First-principles data

compound & system & theory & remark & result \\
\hline
amorphous SiO2 with a methylated surface, used as a model of SiOCH, having 2.8 Si-CH3 and 1.4 OH per square nanometer & reaction O-[C3H9Si]* + Cu(dmap)2 → O-Cu(dmap)* + [C3H9Si]dmap (Cu(dmap)2 = bis(1-dimethylamino-2-propoxo)copper) at a full inhibitor layer of (dimethylamino)trimethylsilane (bound by SiMe3(NMe2) + H* → SiC3H9* + C2H7N; 0.7 per nm²), 1.45 nm² periodic slab model & r²SCAN+rVV10 & not checked against measurements; one patch of a glass that a learned potential made; the slab may have a lower form & ETS relative to the separated reactants 0.63 eV; energy barrier with respect to the adsorbed state 1.51 eV; reaction energy to the adsorbed products, relative to the separated reactants -0.11 eV; overall reaction energy, separated reactants to separated products 0.60 eV \\
bare (100) face of TiN & reaction Mo(CO)6 → Mo(CO)5* + CO* at a full inhibitor layer of bis(dimethylamino)dimethylsilane (bound by SiMe2(NMe2)2 → SiC4H12N* + C2H6N*; 1.1 per nm²), less one molecule per cell,, 1.78 nm² periodic slab model & rev-vdW-DF2//r²SCAN+rVV10 & not checked against measurements; from a constrained structure, not a true saddle; its electronic state is in doubt & ETS relative to the separated reactants -1.06 eV; energy barrier with respect to the adsorbed state 0.19 eV; ΔE‡ shift of the TS level by the inhibitor (inhibited − uninhibited, best site on each) -0.49 eV \\